DFT results

We ran r²SCAN on 3C-SiC (space group F-43m) with 0.926% of the C atoms replaced by Bi (4.5×10²⁰ cm⁻³) (periodic array of neutral dopants, at the undoped r2SCAN lattice, no spin-orbit coupling) (remark: not checked against measurements; the valence band edge is ill-defined) and found that its calculated mean energy of the impurity band in the gap (above the valence band edge) is 0.19 eV, its calculated bottom of the impurity band in the gap (above the valence band edge) is 0.10 eV, its calculated top of the impurity band in the gap (above the valence band edge) is 0.29 eV, its filling of the impurity band in the gap is 100 %, its share on Bi of the impurity band in the gap is 24 % and its share on Bi's neighbors of the impurity band in the gap is 12 %.
We ran rev-vdW-DF2 on the decomposition step of surface-bound cyclic C(CH2CH3)CH2CH2CHCHCH to cyclic C(CH2CH3)CH2CHCHCHCH plus adsorbed H on Ru(10-15) (remark: not checked against measurements) and found that its reaction energy (each species adsorbed separately) is -0.42 eV.
We ran r2SCAN + dilute-defect thermodynamics with r2SCAN vibrations on a Rh-on-Si antisite (RhSi) in RhSi (P2_13) (remark: not checked against measurements) and found that its log10 of the equilibrium concentration per lattice site at 400 °C (stoichiometric crystal) is -14.0, its log10 of the equilibrium concentration per lattice site at 400 °C (0.2 at.% excess Rh) is -3.3 and its log10 of the equilibrium concentration per lattice site at 400 °C (0.2 at.% excess Si) is -25.0.
We ran rev-vdW-DF2 on Hf_Si in TaSi2(10-12) (Si-terminated, top-plane site) (remark: this method missed its lab check on pure metals) and found that its substitution energy (Hf taken from solid Hf, Si returned to solid Si) is 1.17 eV and its segregation energy (from the like site 4.2 Å deep, negative if this site is favored) is -0.35 eV.
When the reaction Si-O + NH3 → Si-NH2 + H-O of one molecule with one Si-O bond in ordinary-density a-SiO2 constructed with a bond-switching algorithm (lowest found in a search over such bonds) is calculated with PBE0-D3(BJ) on r2SCAN+rVV10 geometries (remark: barely checked against measurements; the glass is a bond-switching model; probably about 0.2 eV too low, to judge by coupled cluster on molecules), the transition-state energy (relative to the free gas and the empty glass) is 0.52 eV.
We ran rev-vdW-DF2//r2SCAN+rVV10 on HfCl4 adsorbed on bare amorphous Al2O3 (coverage 0.90 per nm², intact) (remark: not checked against measurements; one small patch, and a learned potential made the glass; at best metastable, as a reacted form is lower in r2SCAN+rVV10) and found that its adsorption energy (negative if bound) is -2.72 eV.
We ran PBEsol on r2SCAN geometries on the recoil ejection of Cl from the surface of Ge(100)-(2×1), with one Cl on each dimer atom (kick along the outward normal to the Cl atom, which has 1 Cl-Ge bond to the surface and is outermost, 1.28 nm² cell at 0 K) (remark: the same calculation in r2SCAN missed its lab check on differences between elements' cohesive energies) and found that its frozen-atom removal energy (to take neutral Cl far away with every atom frozen) is 3.77 eV.
We ran r²SCAN on Ni4Sc3Ge4 (Immm) (r2SCAN structure, axes a < b < c) and found that its ballistic conductance per area (across the (001) plane) is 0.309 ×10¹⁵ S/m², its ballistic conductance per area (across the (100) plane) is 0.387 ×10¹⁵ S/m², its ballistic conductance per area (across the (010) plane) is 0.263 ×10¹⁵ S/m², its ballistic conductance per area (across the (110) plane) is 0.363 ×10¹⁵ S/m², its ballistic conductance per area (across the (101) plane) is 0.382 ×10¹⁵ S/m² and its ballistic conductance per area (across the (011) plane) is 0.280 ×10¹⁵ S/m².
We ran HSE06 on F on the C site (FC) in 4H-SiC (P6_3mc) (4H polytype, charge 0, spin 1/2, on the quasi-cubic site of C, about Cs symmetry, nucleus: Si with 3 C at 1.83 to 1.85 Å, with the most spin) (remark: the isotropic part lacks core polarization) and found that its principal ²⁹Si hyperfine value (smallest in size) is -56.4 MHz, its principal ²⁹Si hyperfine value (middle in size) is -56.5 MHz and its principal ²⁹Si hyperfine value (largest in size) is -219 MHz.
We ran ωB97M-V/SMD//B3LYP-D4 on the second transition state in the aqueous oxidation of the Si-H bond of Si(OH)3-H by HO2⁻ (3 further explicit waters, etchant at 1 mol/L, multistep oxidation; at this point: H-O forms, Si-H breaks, O-O breaks and H transfer) (remark: probably too high, as this functional overestimates saddles with a long O-O bond) and found that its Si-H Wiberg bond order (bond to the leaving group) is 0.50, its intrinsic atomic orbital charge on the central Si is 1.73 e and its intrinsic atomic orbital charge on the leaving H is -0.20 e.
When W(CO)* → W* + CO* on the W(110) surface is calculated with RPBE//rev-vdW-DF2 (remark: this method puts whole depositions too far uphill), the reaction energy (each species adsorbed separately) is 0.14 eV.
We ran PBE0-D3(BJ)//ωB97X-D3(BJ) on the process COBr2(g) + e⁻ → COBr(g) + Br⁺(g) + 2e⁻ (remark: not checked against measurements) and found that its thermochemical threshold energy at 0 K is 14.25 eV.
When the reaction Al(N(CH3)2)(acac)* → Al(acac)* + N(CH3)2* on Al/Ni-terminated NiAl(110) (acac: acetylacetonate) is calculated with rev-vdW-DF2 (remark: this method missed its lab check), the activation barrier from the adsorbed reactant is 1.20 eV.
We ran PBEsol + Kubo-Greenwood on a random distribution of Al on the Hf sublattice of AlHf (Cmcm) (6.2 per 100 lattice sites, or 12% of the Hf sites, atoms at rest, averaged over directions) (remark: not checked against measurements) and found that its residual resistivity is 120 μΩ cm and its residual resistivity per defect concentration is 19 μΩ cm per % of sites.
We ran r2SCAN+rVV10 on the reaction Si-O + NH3 → Si-NH2 + H-O of one molecule with one Si-O bond in Si28B6P4O75 model of BPSG with three B and two P for every 14 Si (at one 1.66 Å bond picked for a low transition state, with the attacked Si bonded to 4 O, and the leaving O to 1 P and 1 Si at an angle of 123° to the bond, at the transition state) (remark: the glass is a bond-switching model; other bonds change too) and found that its Bader charge of the attacked Si is 3.22 e, its Bader charge of the leaving O is -1.44 e, its Bader charge of the molecule's N is -1.66 e and its Bader charge of the transferred H is 0.67 e.
We ran PBE0-D3(BJ)//ωB97X-D3(BJ) on the gas-phase dissociative electron attachment e⁻ + CrMe2 → CrMe + CH3⁻ (remark: not checked against measurements) and found that its thermochemical threshold energy at 0 K is 2.01 eV.
When a C atom (bonded to H, C and 2 Co) of intact adsorbed dicobalt hexacarbonyl tert-butylacetylene on clean surface of InGaZnO4 in the amorphous phase (coverage 0.86 per nm²) is calculated with r2SCAN+rVV10 (remark: one small patch, and a learned potential made the glass), the bond length C-H is 1.08 Å, the bond length C-C is 1.34 Å, the shortest bond length C-Co is 1.94 Å, the longest bond length C-Co is 1.95 Å and the height above the adsorbate-free surface's top heavy atom is 0.8 Å.
We ran transition-state theory on optB88-vdW//r2SCAN+rVV10 on the reaction [C4H9S]* + Hf(MeCp)2Me2 → Me* + [C4H9S]Hf(MeCp)2Me (Hf(MeCp)2Me2 = dimethylbis(methylcyclopentadienyl)hafnium) at a full inhibitor layer of butanethiol (bound by BuSH + OH* → C4H9S* + H2O; 3.3 per nm²) on amorphous HfO2 surface with an OH density of 6.7 nm⁻² (1.19 nm² cell, gas at 10 Pa) (remark: not checked against measurements; an unconfirmed saddle; one patch of a glass that a learned potential made; with estimated vibrations) and found that its Arrhenius activation energy of the reaction from the adsorbed state (250 °C) is 1.47 eV, its log10 of the rate constant of the reaction from the adsorbed state in s⁻¹ (250 °C) is -3.2 and its log10 of the reaction probability per collision (250 °C) is -12.2.
We ran HSE06 on a Ga atom (bonded to 4 As at 2.49 Å; 8.1 Å into the In0.5Ga0.5As from the interface) in a stack of In0.5Al0.5As grown pseudomorphically on In0.5Ga0.5As(001) (remark: one small model of the interface; the alloy is an ordered stand-in) and found that its intrinsic-atomic-orbital (IAO) charge of Ga (ground state) is 0.11 e.
We ran r2SCAN + Boltzmann transport on SnAuCu (I4/mmm) (remark: this method missed its lab check) and found that its phonon-limited resistivity at 373 K (along a) is 11.7 μΩ cm, its phonon-limited resistivity at 373 K (along c) is 19.4 μΩ cm and its phonon-limited resistivity at 373 K (averaged over directions) is 13.5 μΩ cm.
When an O atom (bonded to 2 In and 1 Zn; 3.49 Å from the defect) at an O vacancy holding two H (charge +2; as one H on metal and a hydroxyl; the missing O was bonded to 3 In and 1 Ga; nearest metals Ga at 1.8 Å, In at 2.3 Å, In at 2.3 Å, In at 2.3 Å and In at 3.5 Å) in amorphous In-Ga-Zn-O (In:Ga:Zn = 5:1:3) is calculated with LAK on r2SCAN geometries (remark: such values missed their lab check; a learned potential made the glass), the quadrupole coupling C_Q of ¹⁷O is 2.09 MHz.
When a (110)-oriented rock-salt MgO/BeO superlattice (4 and 2 cation planes in turn, stress-free) is calculated with r2SCAN+rVV10 (remark: not checked against measurements), the energy relative to 0.667 rock-salt MgO + 0.333 wurtzite BeO is 190.9 meV per formula unit.
We ran harmonic transition-state theory on r2SCAN+rVV10//rev-vdW-DF2 on the decomposition CH2OH* → HCHO* + H* over Ni-terminated δ-Ni2Si(100), indexed with b < a < c (remark: the same calculation in rev-vdW-DF2 missed its lab check on barriers) and found that its log10 of the forward rate constant in s⁻¹ (200 °C) is 6.2, its log10 of the forward rate constant in s⁻¹ (300 °C) is 7.5, its log10 of the forward rate constant in s⁻¹ (400 °C) is 8.3 and its log10 of the backward rate constant in s⁻¹ (300 °C, per site at unit coverages) is 5.3.
We ran optB88-vdW//r2SCAN+rVV10 on (tert-butyl)(dimethylamino)dimethylsilane adsorbed on bare Cu(111) (0.88 nm² cell) (remark: not checked against measurements) and found that its molecular adsorption energy (negative if bound) is -0.87 eV.
When an O atom (neighbours Ga at 1.80 Å (which has 3 O), Zn at 1.94 Å (4 O), Zn at 2.00 Å (5 O); 3.05 Å from the defect) at an O vacancy (charge +1; the missing O was bonded to 2 Ga and 1 Zn; nearest metals Ga at 1.4 Å, Ga at 1.7 Å, Zn at 2.6 Å, Zn at 3.1 Å and Zn at 3.2 Å) in amorphous GaZnO_x (Ga/Zn = 1/5) is calculated with r²SCAN (remark: a learned potential made the glass; the structure isn't a minimum in HSE06; this form is never the stable one in HSE06), the net s spin on the atom (in its PAW sphere) is 0.002 electrons and the net p spin on the atom (in its PAW sphere) is 0.064 electrons.
When NO* dissociation to N* and O* on γ-TiAl(110) with Al termination is calculated with r2SCAN+rVV10//rev-vdW-DF2 (remark: the same calculation in rev-vdW-DF2 missed its lab check; no saddle was found on the path; the slab's lower magnetic state isn't used), the energy of the proposed path's top above the adsorbed reactant is 0.00 eV.
When C on the In site (CIn) in zinc-blende InP is calculated with HSE06 (remark: a charge may not be stable; this method missed its lab check), the lowest stable charge is -1 e.
When an N(Si)2 dangling-bond defect near the interfaces of Si3N4 with the polar faces of Al0.25Ga0.75N (5.5 Å into the amorphous Si3N4 from interface 1, the metal face, (0001), of Al0.25Ga0.75N against Si3N4, total charge 0, reaction: N• + H2 → N-H + H) is calculated with r2SCAN+rVV10 (remark: one path at one site in one model; the released atom ends up bonded, not free; the start is hardly a minimum; not checked against measurements), the forward barrier is 0.03 eV and the reaction energy (final less initial state) is -1.05 eV.
When the reaction Cd(hfac)2* → Cd vacancy + Cd(hfac)2(g) at a top Cd atom (originally bonded to 7 F) on CdF2 (111) (1.50 nm² cell) is calculated with r2SCAN+rVV10 (remark: not checked against measurements), the desorption energy of the etch product is 4.10 eV.
We ran harmonic transition-state theory on RPBE//rev-vdW-DF2 on the elementary step Al(CH3)F2* + * → Al(CH3)F* + F* on Al3Ti(110) with Al termination and found that its log10 of the forward rate constant in s⁻¹ (200 °C) is 7.4, its log10 of the forward rate constant in s⁻¹ (300 °C) is 8.4, its log10 of the forward rate constant in s⁻¹ (400 °C) is 9.1, its log10 of the backward rate constant in s⁻¹ (300 °C, per site at unit coverages) is 11.8 and its log10 of the reaction probability per collision from the gas (300 °C) is 0.0.
We ran r2SCAN-D4/SMD//B3LYP-D4 on the aqueous WO2(OH)-OWO2OH + HF2⁻ reaction (W–O cleavage, WO3 cluster model) (3 further explicit waters, etchant at 1 mol/L, a path on which the metal first binds the new group) (remark: this method missed its lab check; in ωB97M-V/SMD it lies below a neighboring minimum, so is no barrier from that side; includes the metal's uptake of water; the metal may hold too few waters; forms with a further bridge, which can be much lower, were left out) and found that its Gibbs energy of the first transition state relative to the separated reactants (W-F forms, 25 °C) is -46.6 kJ/mol and its Gibbs energy of the third transition state relative to the separated reactants (W-O breaks, 25 °C) is -57.7 kJ/mol.
We ran r2SCAN+rVV10 on polar orthorhombic (Pca21) Hf0.5Zr0.5O2 with Ca on 3.12% of the cation sites and compensating vacancies on 1.56% of the O sites (clamped to the polar phase's (001) plane at 0% biaxial strain, in its own lowest orientation, one quasi-random Zr16Hf15CaO63 cell) and found that its effective coordination number of O is 3.4 and its mean bond length of O is 2.137 Å.